InGaAlN3 in P3m1 by GGA-PBEsol → me* 0.15 mₑ
ilmenite-type MgSnO3 in R-3 by GGA-PBEsol → me* 0.29 mₑ
monoclinic hafnium oxide, under uniaxial strain of +1% in the [010] direction by GGA-PBE → me* 1.35 mₑ
ordered Mg0.125Zn0.875O in Pm, under uniaxial strain of -1.5% in the [001] direction by WC → me* 0.17 mₑ
ordered Mg0.5Zn0.5O in Cm, uniaxially strained by +4.5% along [001], zero transverse strain by GGA-PBE → me* 0.25 mₑ
KScZr2O6 in Amm2 by GGA-PBEsol → me* 1.48 mₑ
CrMo3O12 in Pm by GGA-PBE → me* 1.56 mₑ
AlBN2 in Pmm2 by rev-vdW-DF2 → me* 0.48 mₑ